Q: What does r²SCAN give for Ni2AuZn3 (P4/mmm)?
A: The density is 10.89 g/cc, the mean nearest-neighbour distance is 2.529 angstrom, the cell parameter a is 2.749 angstrom, the lattice constant c is 10.30 angstrom and the average distance from the Zn site to the atoms in its nearest-neighbour shell is 2.694 angstrom.

Q: What does GGA-PBEsol give for Si2CGe (Pmm2) (-1.5% uniaxial strain along [010])?
A: The density is 3.819 g/cc and the mean nearest-neighbour distance is 2.072 angstrom.

Task: estimate the HSE06 result for KNaO (Cmce).
Answer: density 2.179 g/cc, mean nearest-neighbour distance 2.361 angstrom, cell parameter a 8.751 angstrom, unit-cell parameter b 6.667 angstrom, lattice constant c 8.162 angstrom and average distance from the Na site to its 3 nearest neighbors 2.261 angstrom

Task: estimate the r²SCAN result for tetragonal In-Ti-Ga compound InTiGa2 (P4/mmm, No. 123).
Answer: density 7.213 g/cc, mean nearest-neighbour distance 2.885 angstrom, cell parameter a 4.183 angstrom, lattice constant c 3.976 angstrom and average distance from the In site to its 12 nearest neighbors 2.910 angstrom